- gas-phase dissociative ionization e⁻ + Ni(dmap)2 → Ni(dmap)⁺ + dmap + 2 e⁻, dmap: 1-dimethylamino-2-propoxo: PBE0-D3(BJ)//ωB97X-D3(BJ) (remark: not checked against measurements) Eth (thermochemical, 0 K) 10.52 eV
- Y3In5 in Cmcm, r2SCAN structure, axes b < a < c: LAK + Boltzmann transport with a constant mean free path (remark: the same calculation in r2SCAN missed its lab check; the mean Hall coefficient's sign depends on the scattering that is assumed) 1/(e·abs(mean RH)) at 295 K 35.0 ×10²² cm⁻³, carrier Hall mobility normalised to a mean free path of 1 nm at 295 K 0.0760 cm2/V·s
- gaseous InH2F, name: fluorodihydridoindium: binary-encounter-Bethe (BEB) theory on Hartree-Fock orbitals with an ωB97M-V threshold (remark: not checked against measurements) total electron impact ionisation cross-section at 12 eV 0.0641 Å², total electron impact ionisation cross-section at 15 eV 0.486 Å², total electron impact ionisation cross-section at 20 eV 1.57 Å², total electron impact ionisation cross-section at 30 eV 3.13 Å², total electron impact ionisation cross-section at 50 eV 4.77 Å², total electron impact ionisation cross-section at 70 eV 5.33 Å²
- otherwise H-terminated Si0.75Ge0.25(001)-(2×1), coherently strained to Si (−1.0% strain), reaction SiH2Cl2(g) → SiH2Cl* + Cl* (dissociative adsorption; SiH2Cl goes to the Ge atom and Cl to the Si atom) at the two atoms of one dimer (bare Si and bare Ge), surface cell area 2.36 nm²: transition-state theory on ωB97M-V//r2SCAN+rVV10 (remark: r2SCAN+rVV10 missed its lab check on barriers; a barrierless path may exist; one random arrangement of the alloy) log₁₀ of the first-order rate constant for reaction from the adsorbed state, in s⁻¹, at 800 °C 10.7, log₁₀ of the first-order rate constant for reaction from the adsorbed state, in s⁻¹, at 1000 °C 10.8
- amorphous SiO2 with 4.1×10¹⁴ OH/cm², Mo(CO)6 adsorbed on a full inhibitor layer of butylphosphonic acid (bound by BuPO3H2 + OH* → PC4H10O3* + H2O; 3.4 per nm²), less one molecule per cell,, 1.45 nm² surface unit cell: HSE06-D3(BJ)//r2SCAN+rVV10 (remark: not checked against measurements; one patch of a glass that a learned potential made; the slab has a lower form) energy of molecular adsorption, with negative values meaning bound -0.90 eV
- wurtzite ZnO with uncompensated vacancies on 6.25% of the O sites, stress-free, Zn48O45 cell: HSE06 hybrid DFT (remark: not checked against measurements) vL along c at constant D 5.99 km s⁻¹
- gas-phase reaction WCl5 + B(OH)(OSiH3)2 → W(OB(OSiH3)2)Cl4 + HCl, second reactant: a molecular model of boron's hydroxyl; surface modeled: silica: r2SCAN-D4//ωB97X-D3(BJ) (remark: not checked against measurements; strong spin-orbit coupling is left out) H(TS) − H(separated reactants) at 298 K on the doublet (S = 1/2) surface 4.4 kJ mol⁻¹
- β-Si3N4, native nitrogen interstitial, charge -3, C3h symmetry, atom: the defect's N, with 3 Si as neighbours: r2SCAN meta-GGA largest principal self-force constant with all other atoms frozen 41.2 eV/Å², intermediate principal value of the onsite force-constant tensor Φii (all other atoms clamped) 41.2 eV/Å², on-site force constant along the softest direction (all other atoms fixed) 9.33 eV/Å²
- bare monoclinic HfO2(-111), F atom (bonded to 3 Hf of the surface) of reacted WF6 (split into F5W (on Hf and O) and F (on Hf)), coverage 0.76 per nm²: r2SCAN+rVV10 (remark: other products may be lower) shortest F(adsorbate)–Hf(surface) bond length 2.18 Å, maximum bond length r_max(F–Hf_surf) 2.34 Å, vertical distance above the highest heavy atom of the adsorbate-free surface -1.5 Å
- HfF4(100), top Hf atom (originally bonded to 6 F), surface unit cell of 1.52 nm²: r2SCAN+rVV10 Hf Bader charge 2.91 e, minimum bond length of the Hf atom to the surface 2.01 Å
- pristine W(110), Hf(NO3)4 adsorbed on a full inhibitor layer of acetic acid (bound by AcOH → C2H3O2* + ½ H2; 7.4 per nm²), 1.48 nm² surface unit cell: transition-state theory on rev-vdW-DF2//r2SCAN+rVV10 (remark: not checked against measurements; its electronic state is in doubt; the adsorbed precursor is ionized, so this holds only at about one per cell; with estimated vibrations) kB T² d ln k_des/dT for molecular desorption at 250 °C 0.78 eV, log10[k_des,mol (s⁻¹)] at 150 °C 8.3, log10[k_des,mol (s⁻¹)] at 250 °C 10.1, log10[k_des,mol (s⁻¹)] at 350 °C 11.3
- 5-layer stack of MoS2 in AbA BaB CbC BcB CbC stacking, atomic planes listed from the bottom, A/B/C for anions and a/b/c for cations: optB86b-vdW (remark: not checked against measurements) valence band edge referenced to the upper vacuum level -5.492 eV, conduction band minimum relative to the top vacuum level -4.527 eV
- a-InZnO (In:Zn = 1:5), O atom (bonded to 4 Zn; 3.89 Å from the defect) at interstitial H (charge -1; as H on metal; nearest metals Zn at 1.6 Å, Zn at 1.7 Å, Zn at 2.4 Å, Zn at 2.6 Å and Zn at 3.1 Å): LAK on r2SCAN geometries (remark: such values missed their lab check; a learned potential made the glass; usually not the lowest form at this charge) ¹⁷O QCC (C_Q) 2.85 MHz
- clean Si(001)-2×1, reaction SiH4(g) → SiH3* + H* (dissociative adsorption; SiH3 goes to the P atom and H to the Si atom) at the two atoms of one dimer (bare Si and bare P), 2.36 nm² cell: transition-state theory on RPBE//r2SCAN+rVV10 (remark: r2SCAN+rVV10 missed its lab check on barriers) decadic logarithm of the rate per available site in 1/s, from the gas phase over the barrier, at 1 Torr and 400 °C -1.8, decadic logarithm of the rate per available site in 1/s, from the gas phase over the barrier, at 1 Torr and 600 °C -0.6, decadic logarithm of the rate per available site in 1/s, from the gas phase over the barrier, at 1 Torr and 800 °C 0.1, decadic logarithm of the rate per available site in 1/s, from the gas phase over the barrier, at 1 Torr and 1000 °C 0.7
- gas-phase reaction GaI3 → GaI2 + I: PBE0-D3(BJ) length of the Ga-I bond to the dissociating ligand before dissociation 2.463 Å, cumulative Wiberg-Mayer bond order of the leaving ligand to the remaining fragment 1.11, relaxed force constant (1/compliance constant) of the scissile bond 172 N/m, net Bader charge on the leaving group in the reactant -0.36 e, vertical electronic dissociation energy (unrelaxed fragments) 298 kJ mol⁻¹
- diamond cubic Si in Fd-3m, S on Si's site next to a vacancy of Si, charge +1, spin 1/2, about Cs symmetry, nucleus: Si with 4 Si at 2.35 to 2.36 Å, 3.81 Å from the atom with the most spin: DD-PBE0 on HSE06 geometries atomic spin population (Voronoi partitioning) 0.037 electrons